DFT results

- Ca<sub>3</sub>AlO (space group Pm-3m), +1% uniaxial deformation along [110]: MACE-MPA-0 (machine-learned potential) mean atomic volume 23.1 A^3/atom
- ordered Bi<sub>2</sub>Se<sub>0.5</sub>Te<sub>2.5</sub> (space group C2/m): PET-OMat-S (machine-learned potential) mean atomic volume 36.6 A^3/atom
- calcium peroxide (space group Immm): optB88-vdW mean atomic volume 13.0 A^3/atom
- Heusler TiPd<sub>2</sub>In: LDA mean atomic volume 15.6 A^3/atom
- La3RuZn2 (space group P4/mmm), -2.4% biaxial strain in the (001) plane: HISS mean atomic volume 25.1 A^3/atom
- CsNa<sub>4</sub>CuO<sub>2</sub>Se (space group P4/mmm): mBEEF mean atomic volume 23.6 A^3/atom
- WRu3 (space group Pm-3m): GGA-PBEsol mean atomic volume 13.9 A^3/atom
- Y<sub>5</sub>C (space group C2/m): HSE mean atomic volume 28.4 A^3/atom
- Ac2AsH2Br (space group P-3m1): r²SCAN mean atomic volume 23.2 A^3/atom
- ordered ZnS<sub>0.6</sub>Te<sub>0.4</sub> (space group C2), +3% uniaxial deformation along [010]: PET-OMat-S (machine-learned potential) mean atomic volume 23.8 A^3/atom
- Ba<sub>3</sub>Al<sub>2</sub>MoO<sub>9</sub> (space group P-3m1): GGA-PBEsol mean atomic volume 12.1 A^3/atom
- Na<sub>2</sub>Pd<sub>3</sub>O<sub>4</sub> (space group Immm): r²SCAN mean atomic volume 12.2 A^3/atom
- BaSrZnGe (space group Amm2): MS-B86bl mean atomic volume 33.4 A^3/atom
- Sr<sub>2</sub>MgAu (space group Amm2): r2SCAN+SOC mean atomic volume 33.5 A^3/atom
- HfNi<sub>2</sub>B<sub>2</sub> (space group I4/mmm): r²SCAN mean atomic volume 10.1 A^3/atom
- YAuS2 (space group R-3m): r²SCAN mean atomic volume 26.7 A^3/atom
- AgPd<sub>5</sub>Al<sub>4</sub> (space group P4/mmm): GGA-PBEsol mean atomic volume 14.4 A^3/atom
- Cs<sub>3</sub>Ga<sub>3</sub>SbAs<sub>2</sub>H<sub>3</sub> (space group R3): HSE mean atomic volume 26.0 A^3/atom
- HfCaNa₂Te₄ (space group P2/m): PET-MAD-S 1.6 (machine-learned potential) mean atomic volume 30.3 A^3/atom
- SrRh<sub>2</sub>GeAs (space group Fmm2): GGA-PBEsol mean atomic volume 18.6 A^3/atom
- Ba<sub>3</sub>GaO<sub>5</sub> (space group I4/mcm): HSE mean atomic volume 17.1 A^3/atom
- NaBaNb2O6 (space group P4/mmm): GGA-PBEsol mean atomic volume 12.9 A^3/atom
- ordered In<sub>0.5</sub>Al<sub>0.25</sub>Ga<sub>0.25</sub>S (space group P1): r²SCAN mean atomic volume 25.3 A^3/atom
- Ti<sub>3</sub>S<sub>2</sub>Se<sub>2</sub>Te<sub>2</sub> (space group P3m1): r2SCAN+D3(BJ) mean atomic volume 22.7 A^3/atom